First-principles data

Calculations on an O atom (bonded to 1 In and 3 Ga; 2.75 Å from the defect) at an O vacancy holding two H (charge +2; as one H on metal and a hydroxyl; the missing O was bonded to 2 In and 1 Ga; nearest metals Ga at 1.9 Å, In at 2.7 Å, Ga at 3.0 Å, Ga at 3.2 Å and In at 3.4 Å) in amorphous In-Ga oxide (In:Ga = 1:2) with r²SCAN (remark: not checked against measurements; a learned potential made the glass; without the cell's charged background, about 0.2 eV higher per unit of positive charge; with the core hole its sign may differ) yield an initial-state O 1s binding-energy shift (relative to its element's mean in the defect-free film) of 0.66 eV and an initial-state O 1s binding-energy shift (relative to the same atom without the defect) of -0.05 eV. With RPBE//rev-vdW-DF2, we obtain for the surface reaction Co(CH2CHCH2)(CO)3* → Co(CH2CHCH)(CO)3* + H* on silicon-terminated CoSi2(111) precovered with 6.1 CH2CHCH2/nm² (1.49 nm² of surface per periodic cell) (remark: the surface itself rearranges) an energy of the transition state relative to the gas-phase reactant of 3.87 eV. With HSE06, we obtain for a dangling bond on a Ga atom back-bonded to two As and one O, near the interface between Al2O3 and In0.5Ga0.5As(001) terminated by cations (0.5 Å into the In0.5Ga0.5As from interface 1, the upper cation-terminated (001) face of In0.5Ga0.5As against Al2O3, total charge 0, reaction: among the atoms of Ga• + NH3, a step that breaks N-H and forms Ga-H and Al-O) (remark: one path at one site in one model; a more direct path may be much lower; an end point may not be fully relaxed; the path dips below its end; the products have a lower arrangement; not checked against measurements) a reverse barrier of 0.32 eV. Calculations on the reactant complex of the gas-phase ligand exchange Mo(CH2CHCH2)4 + Zn(C2H5)2 → Mo(CH2CHCH2)3(C2H5) + Zn(CH2CHCH2)(C2H5) (singlet) with PW6B95-D3(BJ)//ωB97X-D3(BJ) (remark: not checked against measurements) yield an enthalpy at 298 K relative to the separated reactants of -23.3 kJ/mol. With GGA-PBEsol, we obtain for the band of the N-C stretch of CH2 bonded to C and N (mixed with the C-C stretch of CH3 bonded to C; the lower in wavenumber of 2 such; one mode per cell) at the reacting site after the step Si-H* + Hf(NEtMe)4 → Si-Hf(NEtMe)3* + HNEtMe on hydrogen-covered (100) face of Si0.5Ge0.5 (2×1 phase, one H bound to each dimer atom) (cell covering 1.2 square nanometres) (remark: one random arrangement of the alloy; the product may have lower forms) a harmonic wavenumber of 871 cm-1. Calculations on polar orthorhombic (Pca21) Hf0.5Zr0.5O2 with Be on 3.12% of the cation sites and compensating vacancies on 1.56% of the O sites ((001) film at 0% biaxial strain, one quasi-random Zr16Hf15BeO63 cell, uniform polarization reversal with oxygen crossing the cation planes, through Pbcm) with LDA (remark: the same calculation in r2SCAN+rVV10 missed its lab check; real films switch at far lower fields) yield an intrinsic coercive field from the path's steepest slope (forward) of 15.4 MV/cm and an intrinsic coercive field from the path's steepest slope (backward) of 15.5 MV/cm. With PBEsol on rescaled r2SCAN geometries, we obtain for the Al-F pair (Al on Ru's site and F off-centre on a vacant Ru site) in Ru in P63/mmc (96-site supercell, 1.83 Å apart, on lattice sites 2.71 Å apart, sharing 3 host neighbours, F beside 4 Ru) (remark: the same calculation in r2SCAN missed its lab check on indium's pairs in Cu and Ag; may include binding to the vacancy beside F; the interaction reaches far, so further shells and periodic images may matter) a binding energy (positive if they attract) of 0.658 eV. With r²SCAN, we obtain for an In dangling bond with two P and one O back bonds near the interface between HfO2 and In-terminated InP(001) (0.9 Å into the InP from interface 2, the lower cation-terminated (001) face of InP against HfO2, total charge 0, reaction: In-H → bare In + H in a nearby bond) (remark: one path at one site in one model; the bonds that change differ from those named; the products have a lower arrangement; only H's modes are counted; not checked against measurements) a zero-point correction to the forward barrier (with hydrogen) of -0.036 eV, a zero-point correction to the forward barrier (with deuterium) of -0.025 eV, a zero-point correction to the reverse barrier (with hydrogen) of -0.088 eV, a zero-point correction to the reverse barrier (with deuterium) of -0.062 eV, a zero-point correction to the reaction energy (with hydrogen) of 0.052 eV and a zero-point correction to the reaction energy (with deuterium) of 0.037 eV. Calculations on solid Re(C12H21N2)O3 (C12H21N2 has SMILES Cc1c(C(C)(C)C)n[n-]c1C(C)(C)C) (crystal of discrete molecules packed in P21/c, 4 f.u. in the primitive cell) with rev-vdW-DF2 yield a density of 1.962 g/cm³ and a lattice constant along the unique axis of 9.047 Å. With LAK with a full core hole on r2SCAN geometries, we obtain for an O atom (of a hydroxyl; neighbours Ga at 1.88 Å (which has 4 O), Ga at 1.94 Å (5 O); H at 0.976 Å; 0.98 Å from the defect) at interstitial H (charge +1; as a hydroxyl; nearest metals Ga at 2.4 Å, Ga at 2.5 Å, Ga at 3.0 Å, Ga at 3.1 Å and Ga at 3.2 Å) in amorphous Ga2O3 (a-Ga2O3) (smeared by 1 eV, energy axis anchored to the peak position measured for ZnO) (remark: not checked against measurements; a learned potential made the glass) a peak cross-section of the O K-edge absorption (1st of 2 peaks) of 1.61 Mb and a peak cross-section of the O K-edge absorption (2nd of 2 peaks) of 0.73 Mb. With GGA-PBEsol, we obtain for Zr substituting for Ni at the Σ5 (310)[001] symmetric tilt grain boundary in CsCl-type NiAl (GB coverage of one Zr atom per 0.52 nm², uniaxial strain along the GB normal at 0 K with no lateral strain, 112-site bicrystal supercell, shortest dimension 5.7 Å, 13 Å between GBs, zero strain at the solute-free bicrystal length, positive in tension) (remark: not fully relaxed) a normal stress (at 18% strain) of 12.6 GPa and a normal stress (at 27% strain) of 12.7 GPa. With G0W0@ωB97X-D3(BJ)//ωB97X-D3(BJ), we obtain for gaseous CH2FCH2 (name: 2-fluoroethyl radical) (remark: not checked against measurements) a binding energy of occupied level 13 (counted from the highest, with levels of like energy grouped) of 25.1 eV and a binding energy of occupied level 14 (counted from the highest, with levels of like energy grouped) of 37.3 eV. Calculations on an intermediate of the gas-phase ligand exchange Ta((CH3)3CN)(N(CH3)2)3 + BH3 → TaH((CH3)3CN)(N(CH3)2)2 + BH2N(CH3)2 (S = 0, new bonds formed and old bonds not yet broken) with PW6B95-D3(BJ)//ωB97X-D3(BJ) (remark: not checked against measurements) yield an enthalpy at 298 K relative to the separated reactants of -194.9 kJ/mol. Calculations on an O atom (of a hydroxyl; neighbours Zn at 1.95 Å (which has 4 O), Zn at 1.99 Å (4 O), Zn at 2.04 Å (4 O); H at 1.030 Å; 1.03 Å from the defect) at interstitial H (charge +1; as a hydroxyl; nearest metals Zn at 2.4 Å, Zn at 2.6 Å, Zn at 2.6 Å, Zn at 2.6 Å and Zn at 2.7 Å) in amorphous InZnO_x (In/Zn = 1/2) (smeared by 1 eV, energy axis anchored to the peak position measured for ZnO) with r2SCAN with half a core hole (remark: not checked against measurements; a learned potential made the glass; the structure isn't a minimum in HSE06) yield a peak cross-section of the O K-edge absorption (1st of 2 peaks) of 0.94 Mb and a peak cross-section of the O K-edge absorption (2nd of 2 peaks) of 1.26 Mb. Calculations on the elementary step cyclo[CCHCHCHCHCH]_ads → CHCHCHCHCHC_ads at the Al/Ru-terminated RuAl(110) surface with optB88-vdW//rev-vdW-DF2 (remark: the same calculation in rev-vdW-DF2 missed its lab check) yield an activation barrier from the adsorbed reactant of 0.60 eV. Calculations on W on Hf's site near the interface of monoclinic HfO2(001) on amorphous SiO2 (distance from interface 2 into m-HfO2: 1.1 Å, site bonded to 7 oxygen atoms) with HSE06 (remark: one site in one model; this method missed its lab check) yield a vertical level above valence band of monoclinic HfO2 (charge +1 to 0) of 4.77 eV, a relaxation energy after the vertical transition (charge +1 to 0) of 1.02 eV, a vertical level above valence band of monoclinic HfO2 (charge 0 to +1) of 2.75 eV, a relaxation energy after the vertical transition (charge 0 to +1) of 1.00 eV and a mass-weighted displacement ΔQ between the charge states (+1/0) of 2.2 amu^½ Å.